| Compound | Space group | System | Method | Remark | Result |
|---|---|---|---|---|---|
| the reaction Co(EtCp)2* → Co(cyclo[C(CHCH3)CHCHCHCH])(EtCp)* + H* on Al/Co-terminated CoAl(110) | - | - | RPBE//rev-vdW-DF2 | the reactant is unbound in this method, so this means little | E_a from the adsorbed reactant 0.77 eV |
| GaAs | - | interstitial C (C_i), charge 0, spin 1, about Cs symmetry, nucleus: Ga with 4 As at 2.41 to 2.44 Å, 3.52 Å from the atom with the most spin, mean of 2 alike | PBEsol on HSE06 geometries | - | net spin within the atom's Voronoi cell 0.051 electrons |
| gas-phase dissociation S(OMe)2 → S(OMe) + OCH3 | - | - | CCSD(T)//ωB97X-D3(BJ) | not checked against measurements | ΔE_diss(0 K) 2.76 eV |
| the reaction CoH(PF3)4* → CoH(PF3)3* + PF3* on Si-terminated CoSi2(111) | - | - | rev-vdW-DF2 | - | breaking Co-P bond distance at the TS 3.57 Å; modulus of the imaginary harmonic frequency of the transition structure on a rigid slab 36 cm⁻¹; Q_ads^TS (Bader, net) -0.35 e; ZPE correction to E_a,fwd -0.09 eV |
| breakdown of CHNH already adsorbed on ruthenium (0001) into CH* and NH* | - | - | harmonic transition-state theory on r²SCAN+rVV10//rev-vdW-DF2 | the same calculation in rev-vdW-DF2 missed its lab check on barriers | log10(k_f/s⁻¹) at 200 °C 4.5; log10(k_f/s⁻¹) at 300 °C 6.0; log10(k_f/s⁻¹) at 400 °C 7.1; log10 k_b (s⁻¹ per site, unit coverages) at 300 °C -4.4 |
| bare TiN(100) surface versus an amorphous SiO2 surface with 4.1 OH per nm² | - | initial uptake of MoCl5 after the inhibitor hexanethiol (100 Pa; a layer with a one-molecule gap in each cell wherever it stays), precursor partial pressure 10 Pa | transition-state theory on r²SCAN+rVV10 (no better than guessing on published processes) | this method missed its lab check on sticking probabilities; first steps on ideal surfaces, not a film's selectivity; one patch of a glass that a learned potential made; the slab has a lower form; this approach missed its lab check on selectivity; uptake on SiO2 may be too low; uptake on TiN(100) is rough | log₁₀(r(TiN(100))/r(SiO2)), T = 550 °C 1.6 |
| alpha-Al2O3 | R-3c | N on O's site next to N on O's site, charge +1, spin 1/2, about C1 symmetry, nucleus: Al with 4 O at 1.76 to 2.22 Å and 2 N at 1.86 to 2.05 Å, 2.05 Å from the atom with the most spin | DFT-HSE06 | - | net spin within the atom's Voronoi cell 0.024 electrons; net s-electron spin within the atom's projector augmented-wave sphere -0.002 electrons; p contribution to the site's PAW-sphere spin magnetisation 0.005 electrons; atomic d spin population ρ_d (PAW sphere) 0.012 electrons |
| a free-standing (010) film of 6 cation layers cut from polar orthorhombic (Pca21) Hf0.5Zr0.5O2 | - | polar axis c, Hf and Zr in alternate planes, with 1 NH3 taken up on each face per 27 Å² cell | r²SCAN+rVV10 | not checked against measurements | average cation Bader charge in cation layer 1 from the surface (averaged over both surfaces) 2.59 e; average cation Bader charge in cation layer 2 from the surface (averaged over both surfaces) 2.66 e; average cation Bader charge in cation layer 3 from the surface (averaged over both surfaces) 2.67 e |
| non-crystalline In–Ga–Zn oxide with [In]:[Ga]:[Zn] = 5:1:3 | - | O atom (neighbours Zn at 1.96 Å (which has 4 O), Zn at 1.98 Å (4 O), In at 2.16 Å (5 O), In at 2.28 Å (6 O)), quenched, defect-free, sample ID 3, 1 eV broadening applied, energy calibrant: measured ZnO peak | r²SCAN with a full core hole | not checked against measurements; a learned potential made the glass | cross section at the 1st of 2 maxima in the O K-edge NEXAFS spectrum 1.22 Mb; oxygen K-edge photoabsorption cross section at peak 2 of 2 0.78 Mb |
| PtAl | P213 | free-standing 1.18 nm diameter [111] nanowire, 64 atoms per repeat, as Al32Pt32 | DFT-r2SCAN | this method missed its lab check on elements' work functions | Φ 4.68 eV |
| a-Si3N4 with an areal density of 4.3 per nm² for NH2 and 4.3 per nm² for NH | - | reaction N-H* + Hf(OiPr)4 → N-Hf(OiPr)3* + iPrOH (Hf(OiPr)4 = tetraisopropoxohafnium) at a full inhibitor layer of acetic acid (bound by AcOH + NH2* → C2H3O2* + NH3; 4.3 per nm²), less one molecule per cell,, 1.16 nm² surface unit cell | ωB97M-V//r²SCAN+rVV10 | not checked against measurements; crowded by its periodic images; its edge-sharing tetrahedra may be unusually reactive; one patch of a glass that a learned potential made; the slab has a lower form | barrier height measured from the adsorbed state 1.05 eV |
| Ti_Al in RuAl(100) (Al termination, depth 2.8 Å) | - | - | rev-vdW-DF2 | this method missed its lab check on pure metals | energy to replace one aluminum atom with titanium using the elemental solids as reservoirs -0.56 eV; ΔE_seg (this site minus the equivalent site at 5.8 Å depth) 0.09 eV |
| slab model of the tetragonal ZrO2 (001) surface (P42/nmc, free-standing, 5 cation layers) | - | Miller indices referred to a 3.6 × 3.6 × 5.2 Å cell, clean surface | HSE06 on r²SCAN+rVV10 geometries | not checked against measurements; the k-mesh can miss a band edge | EA (bulk band edge, mean of both faces) 3.11 eV |
| gas-phase reaction WOBr2 → WOBr + Br | - | - | r²SCAN-D4//PBE0-D3(BJ) | not checked against measurements; a ground state's spin is unsure | 298 K enthalpy of reaction 394.9 kJ mol⁻¹ |
| yttrium-doped GaN, rocksalt phase, doping level 25% of cation sites | - | stress-free, Ga36Y12N48 SQS supercell, one configuration | r²SCAN+rVV10 | - | average QTAIM atomic charge of Ga 1.64 e; average QTAIM atomic charge of Y 2.02 e; average QTAIM atomic charge of N -1.74 e |
| p(2×2) asymmetric-dimer reconstruction of clean Si(100) | - | surface Si atom (bonded to 3 Si, and to W of the adsorbate; 0.1 Å below the adsorbate-free surface's top heavy atom) beside reacted W(CO)6 (split into C5O5W (on Si) and CO (on Si)), θ = 0.85 nm⁻² | HSE06 ΔSCF on r²SCAN+rVV10 geometries | its lab check passed, but had no case like this; other products may be lower | Si 2p3/2 XPS binding energy referred to the vacuum level of the surface before adsorption and calibrated to a single measured peak 104.63 eV; Si 2p3/2 BE shift from the substrate signal 0.34 eV |
| aqueous-phase conversion of Hf(OH)3(OHf(OH)3) and H2SO4 into S(O)2(OH)(OHf(OH)3) and Hf(OH)4 | - | 1 mol dm⁻³ in pure water, undissociated forms, no explicit solvent | LC-ωPBE-D3(BJ)/SMD//B3LYP-D4 | checked against only a few measurements | reaction Gibbs energy Δ_rG at 25 °C -36.6 kJ mol⁻¹ |
| gaseous ScOCl | - | name: chlorooxoscandium | ωB97X-D3(BJ) | - | zero-point vibrational energy 0.096 eV |
| InGaZnO4 (amorphous, quench rate = 270 K/ps) | - | In atom (with a share of the trapped electrons; neighbours O at 2.10, 2.24, 2.26 and 2.38 Å; nearest metal In at 2.95 Å; 2.73 Å from the defect) at an O vacancy holding one H (charge -1; as H on metal; the missing O was bonded to 2 In and 1 Ga; nearest metals Ga at 1.6 Å, In at 2.1 Å, In at 2.7 Å, Ga at 3.5 Å and Ga at 3.6 Å) | HSE06 ΔSCF on r²SCAN geometries | not checked against measurements; a learned potential made the glass; it may ionize in a larger cell; metals trap two of the electrons, and in HSE06 such forms are almost never as stable as charge +1; without the cell's charged background, about 0.2 eV higher per unit of positive charge | ΔBE(In 3d) relative to the In mean in the defect-free film -0.54 eV |
| gaseous Cu(OAc)2⁺ | - | singlet, cation of: bis(acetato)copper | ωB97X-D3(BJ) | - | zero-point vibrational energy 2.837 eV |
| gas-phase reaction PH2(SiMe3) → PH2 + SiMe3 | - | - | a collision-limit estimate on CCSD(T)//PBE0-D3(BJ) | not checked against measurements | upper-limit estimate of log10(k_∞ / s⁻¹) at T = 200 °C -16.3; upper-limit estimate of log10(k_∞ / s⁻¹) at T = 300 °C -10.3; upper-limit estimate of log10(k_∞ / s⁻¹) at T = 400 °C -6.1 |
| gas-phase dissociative electron attachment e⁻ + Ru(allyl)Br(CO)2 → Ru(allyl)Br(CO)⁻ + CO | - | - | PBE0-D3(BJ)//ωB97X-D3(BJ) | not checked against measurements | thermochemical threshold E_th(0 K) -0.44 eV |
| Pca2₁ ZrO2 with Sc on 3.12% and Ta on 3.12% of the cation sites | - | σ = 0, one Zr30ScTaO64 SQS supercell, coherent polarization reversal with polar/spacer layer exchange | DFT-PBEsol | not checked against measurements; another path to the same state is lower | switching barrier E_b 99.6 meV per formula unit |
| thermal (plasma-free) ALD of Mo on Mo(321), MoO2I2 + NH3 chemistry | - | doses: 10 Pa for 2 s then 100 Pa for 10 s, with 5 s purges | a mean-field microkinetic model on r²SCAN+rVV10//rev-vdW-DF2 (worse than guessing on published processes) | this model missed its lab check; every site acts as a step edge in the model; saturation is unsure, as dense layers rebuild the surface; no growth of Mo, with solid MoN favoured; that may be false, as this functional puts deposition too far uphill | net areal density of Mo atoms added per cycle at 200 °C 0.00 atoms/nm² |